DFT results

Calculations on K2Mn3Te4 (Ibam) with r²SCAN+rVV10 yield an E_hull of 0.0 meV per atom, a cohesive energy (E_coh) of 3.36 eV per atom, a crystallographic density D_x of 4.42 g cm⁻³ and a SOC-corrected formation energy of -0.879 eV per atom.
Calculations on the indium aluminum fluoride InAlF6 (R-3) with r²SCAN yield an EFG tensor eigenvalue V_zz for In of -0.90 ×10²¹ V/m², an EFG asymmetry parameter η at the In site of 0.00, an In quadrupolar coupling magnitude of 16.8 MHz, a highest-frequency In NQR line of 2.80 MHz, an EFG tensor eigenvalue V_zz for Al of -0.123 ×10²¹ V/m² and an EFG asymmetry parameter η at the Al site of 0.00.